[DFT-HSE06] RaZn2As2 (radium zinc arsenide) (space group I4/mmm): calculated least direct gap = 0.95 eV, calculated band gap with spin-orbit coupling = 0.36 eV, calculated least direct gap with spin-orbit coupling = 0.84 eV